DFT results

Compound	Symmetry	System	Method	Remark	Result
h-boron nitride	-	substitutional Ca impurity at the B site (Ca<sub>B</sub>), using elemental reference phases for the atomic chemical potentials	r2SCAN+rVV10 with HSE06 band edges	not converged with the cell's size; not checked against measurements	formation energy with Fermi level in mid gap 5.32 eV; most stable charge with Fermi level in mid gap -1 e
amorphous SiO2 on monolayer MoS2	-	O atom (bonded to 1 S at 1.57 Å and 1 Si at 1.69 Å with an angle of 148°; 0.0 Å from the defect's centre; 0.3 Å into the amorphous SiO2 from the interface) at an O dangling bond (backed by one Si) (charge +1; 0.3 Å into the amorphous SiO2 from the interface) in a stack	HSE06 ΔSCF on HSE06+D3(BJ) geometries	atoms' shifts narrowly missed their lab check; one small model of the interface; atoms move off their sites	core-level O 1s binding-energy shift (relative to the mean line inside the amorphous SiO2 without the defect) 0.76 eV
B–O hydrolysis (cluster: B(OH)<sub>2</sub>-OB(OH)<sub>2</sub>, model for: B<sub>2</sub>O<sub>3</sub>, reagent and solvent: water)	-	+3 explicit H2O, pure H2O, associative	DLPNO-CCSD(T)/CBS//B3LYP-D4 plus ωB97M-V/SMD solvation	this method missed its lab check	Gibbs energy of the reactant complex relative to the separated reactants (25 °C) 8.2 kJ/mol; Gibbs energy of the first transition state relative to the separated reactants (B-O forms, 25 °C) 41.8 kJ/mol; Gibbs energy of the first intermediate relative to the separated reactants (adduct, 25 °C) 35.7 kJ/mol; Gibbs energy of the second intermediate relative to the separated reactants (adduct, 25 °C) 54.6 kJ/mol; Gibbs energy of the third intermediate relative to the separated reactants (adduct, 25 °C) 52.2 kJ/mol; Gibbs energy of the fourth transition state relative to the separated reactants (B-O breaks, 25 °C) 53.1 kJ/mol
non-crystalline In-Zn oxide of metal composition In:Zn = 1:3	-	Zn atom (bonded to 5 O at 1.96 to 2.34 Å), quenched sample no. 4, free of defects	LAK on r2SCAN geometries	such values missed their lab check; a learned potential made the glass	quadrupole coupling C_Q of ⁶⁷Zn -14.4 MHz
Ru (ruthenium)	P6<sub>3</sub>/mmc	Br<sub>i</sub> migration	DFT-r2SCAN	not checked against measurements; the small cell strains the interstitial, raising its energy; the small cell strains the saddle, raising its energy	migration barrier for diffusion in three dimensions (without zero-point energy) 0.98 eV; migration barrier for diffusion in three dimensions (with zero-point energy) 0.95 eV
beta-gallium oxide	-	substitutional S impurity at the O site (S<sub>O</sub>), O site (CN = 3, two octahedral Ga neighbors), charge state 0, defect density 1e20 cm^-3, mean over crystal directions	HSE06 (partly with r2SCAN force constants) + T-matrix and Boltzmann transport	the same calculation in r2SCAN missed its lab check	lattice thermal conductivity at 300 K (with only the defect's mass change) 16.1 W/(m K); lattice thermal conductivity at 300 K (with only the defect's force-constant change) 15.2 W/(m K)
zinc blende GaN with Mg on 33.3% of the cation sites and Nb on 16.7% of the cation sites	-	stress-free, one quasi-random Ga24Mg16Nb8N48 cell	HSE06 on r2SCAN+rVV10 geometries	this method missed its lab check	calculated band gap (counting any defect levels) 1.59 eV
4H-silicon carbide	-	O–vacancy complex (O<sub>C</sub>–V<sub>Si</sub>), 4H polytype, charge 0, spin 1, on the hexagonal site of C and the quasi-cubic site of Si, about Cs symmetry, nucleus: O with 3 Si at 1.83 Å, part of the defect, 3.49 Å from the atom with the most spin	PBEsol on HSE06 geometries	-	isotropic ¹⁷O hyperfine coupling a -0.05 MHz; axial ¹⁷O hyperfine coupling b (A∥ = a + 2b) 0.14 MHz; quadrupole coupling eQVzz/h of ¹⁷O 6.59 MHz; net spin on the atom (in its Voronoi cell) 0.006 electrons
the reaction CH3CH(CH3)NCH(O)CHNCH(CH3)CH3* → CH3CH(CH3)NCHCHO* + CH3CH(CH3)N* on Ni(111)	-	-	harmonic transition-state theory on r2SCAN+rVV10//rev-vdW-DF2	the same calculation in rev-vdW-DF2 missed its lab check on barriers	log10 of the forward rate constant in s⁻¹ (200 °C) 6.5; log10 of the forward rate constant in s⁻¹ (300 °C) 7.7; log10 of the forward rate constant in s⁻¹ (400 °C) 8.6; log10 of the backward rate constant in s⁻¹ (300 °C, per site at unit coverages) -2.0
alpha-quartz silica	P3<sub>2</sub>21	C at an interstitial site (C<sub>i</sub>), charge -1, C1 symmetry, local vibrational mode: the highest of 2, mainly a stretch of O-C	DFT-r2SCAN	its lab check passed, but had no case like this	isotope shift of the harmonic wavenumber (¹³C in place of ¹²C at the defect's C) -24.2 cm-1; isotope shift of the harmonic wavenumber (¹⁸O in place of ¹⁶O at an O 1.34 Å from the defect's C) -27.0 cm-1
amorphous In-Ga-Zn-O (In:Ga:Zn = 2:1:2)	-	hydroxyl's H at interstitial H (charge +1)	HSE06 on r2SCAN geometries	such values missed their lab check, which had only other elements; a learned potential made the glass; some sites aren't minima in HSE06; some sites include a lasting rearrangement of the glass	size of the quadrupole coupling C_Q of ²H (mean over 14 sites) 0.230 MHz; size of the quadrupole coupling C_Q of ²H (lowest of 14 sites) 0.148 MHz; size of the quadrupole coupling C_Q of ²H (highest of 14 sites) 0.300 MHz; scatter (1σ) of the size of the quadrupole coupling C_Q of ²H (over 14 sites) 0.041 MHz; size of the quadrupole coupling C_Q of ²H (mean over the 3 sites where its O is bonded to 2 In and 1 Zn) 0.206 MHz; size of the quadrupole coupling C_Q of ²H (mean over the 3 sites where its O is bonded to 1 In and 1 Zn) 0.232 MHz
amorphous Al2O3 with 7.2 OH per nm²	-	full inhibitor layer of trimethoxy(phenyl)silane (bound by SiPh(OMe)3 + H* → SiC8H11O2* + CH4O), 1.11 nm² cell, 2.7 molecules per nm²	HSE06-D3(BJ)//r2SCAN+rVV10	r2SCAN+rVV10 missed its lab check on layers' densities and losses; one patch of a glass that a learned potential made; sensitive to the site; the full layer is bonded otherwise than a lone molecule; the slab has a lower form	mean reaction energy per molecule -0.98 eV; reaction energy of putting back the most weakly held molecule -0.82 eV
CHCHCHC/RuSi(110) (CsCl-type, Ru/Si-terminated)	-	-	r2SCAN+rVV10//rev-vdW-DF2	the same calculation in rev-vdW-DF2 missed its lab check	formation energy (against CH4(g) and H2(g)) 5.59 eV
pre-reaction complex for MoO<sub>2</sub>Br<sub>2</sub> + Si(OCH<sub>3</sub>)(OSiH<sub>3</sub>)<sub>3</sub> → MoO(OSi(OSiH<sub>3</sub>)<sub>3</sub>)(CH<sub>3</sub>O)Br<sub>2</sub> in the gas phase	-	singlet; second reactant: a molecular model of a methoxy group; surface modeled: silica	PW6B95-D3(BJ)//ωB97X-D3(BJ)	not checked against measurements	enthalpy at 298 K relative to the separated reactants -54.9 kJ/mol
neutral Y atom interacting with a neutral Rh atom in vacuum	-	lowest state identified, atoms colliding head-on, vs. initial relative kinetic energy	scalar-relativistic LDA	not checked against measurements	distance of closest approach (at 1 eV) 1.596 Å; distance of closest approach (at 3 eV) 1.560 Å; distance of closest approach (at 10 eV) 1.470 Å; distance of closest approach (at 30 eV) 1.325 Å; distance of closest approach (at 100 eV) 1.111 Å; distance of closest approach (at 300 eV) 0.902 Å
TiN(111) covered by a complete O layer continuing the N sublattice, with H on one third of the O atoms	-	HfCl4 adsorbed, lateral cell area: 0.93 nm²	r2SCAN+rVV10	includes a surface proton's move	shortest distance from the molecule's Hf to the surface's O 2.01 Å; shortest distance from the molecule's Cl to the surface's H 1.93 Å; elongation of the molecule's most stretched Hf-Cl bond on adsorption 6 %; net Bader charge of the adsorbed molecule -0.05 e